Calculated properties

Calculations on a Ta_{Nb} center in NbS8V2W (P3m1) (site fraction 1/4) with r2SCAN+D3(BJ) yield a unit cell dimension a of 3.214 Å, a length of lattice vector c of 24.32 Å, an average nearest-neighbor distance at the 6-coordinate dopant site of 2.439 Å and a lattice volume change on a per-atom basis of -0.009 %.
Calculations on a Cd_{Pd} center (site 1 of 3) in P3Pd4Sr2Zn (P-4m2) (site fraction 1/16) with r²SCAN yield a unit cell dimension a of 4.287 Å, a length of lattice vector c of 10.04 Å, an average nearest-neighbor distance at the 4-coordinate dopant site of 2.641 Å and a lattice volume change on a per-atom basis of 1.123 %.
With r²SCAN, we obtain for Co4NiPt (P6/mmm) a unit cell dimension a of 4.045 Å and a length of lattice vector c of 4.983 Å.
Calculations on a Sn_{Ta} center (site 2 of 2) in C6Ta2TiW3 (P4mm) (site fraction 1/8) with r²SCAN yield a unit cell dimension a of 3.112 Å, a length of lattice vector c of 13.22 Å, an average nearest-neighbor distance at the 6-coordinate dopant site of 2.223 Å and a lattice volume change on a per-atom basis of 0.931 %.
Calculations on a S_{P} center (site 6 of 6) in AsIn7P6 (R3m) (5.56% S-doped) with r²SCAN yield a unit cell dimension a of 4.211 Å, a length of lattice vector c of 71.93 Å, an average nearest-neighbor distance at the 4-coordinate dopant site of 2.649 Å and a lattice volume change on a per-atom basis of 0.775 %.
With r²SCAN, we obtain for C5HfNb3W (R3m) a unit cell dimension a of 3.177 Å and a length of lattice vector c of 38.73 Å.
With r²SCAN, we obtain for a 2D sheet of Nb2PtS6 a unit cell dimension a of 3.289 Å, a unit cell dimension b of 18.18 Å and a height difference Δz between the highest and lowest atoms of 3.638 Å.
With r²SCAN, we obtain for a Cd_{Ti} center in MoSi2-type PdTi2 (site fraction 1/18) a unit cell dimension a of 3.096 Å, a length of lattice vector c of 10.05 Å, an average nearest-neighbor distance at the 14-coordinate dopant site of 2.981 Å and a lattice volume change on a per-atom basis of 0.809 %.
Calculations on a 2D sheet of ReSeTe with r²SCAN yield a unit cell dimension a of 6.847 Å, a unit cell dimension b of 7.046 Å and a height difference Δz between the highest and lowest atoms of 3.755 Å.
With r²SCAN, we obtain for VPd12 (Im-3) a unit cell dimension a of 7.338 Å.
Calculations on a Si_{In} center in D019 InTi3 (P63/mmc) (site fraction 1/6) with r²SCAN yield a unit cell dimension a of 5.848 Å, a length of lattice vector c of 4.736 Å, an average nearest-neighbor distance at the 12-coordinate dopant site of 2.833 Å and a lattice volume change on a per-atom basis of -2.475 %.
Calculations on a Ni_{Si} center in titanium disilicide (TiSi2) (P3212) (site fraction 1/18) with r²SCAN yield a unit cell dimension a of 4.702 Å, a length of lattice vector c of 6.565 Å, an average nearest-neighbor distance at the 10-coordinate dopant site of 2.629 Å and a lattice volume change on a per-atom basis of -0.092 %.
Calculations on a Sc_{Nb} center in NbW2 (Fd-3m) (site fraction 1/8) with r²SCAN yield a unit cell dimension a of 7.498 Å, an average nearest-neighbor distance at the 16-coordinate dopant site of 3.143 Å and a lattice volume change on a per-atom basis of 0.538 %.
With r²SCAN, we obtain for a F_{O} center in La5OSn3 (Fmmm) (site fraction 1/4) a unit cell dimension a of 12.32 Å, a unit cell dimension b of 12.33 Å, a length of lattice vector c of 14.57 Å, an average nearest-neighbor distance at the 4-coordinate dopant site of 2.502 Å and a lattice volume change on a per-atom basis of -0.239 %.
With r²SCAN, we obtain for InN2Ti4Zn (P-6m2) a unit cell dimension a of 3.044 Å and a length of lattice vector c of 13.61 Å.
With r²SCAN, we obtain for GeNbTi (I4/mmm) a unit cell dimension a of 3.774 Å, a length of lattice vector c of 14.29 Å, a volumetric mass density of 6.968 g/cm³, a mean nearest-neighbor separation of 2.626 Å and a closest atom–atom distance of 2.605 Å.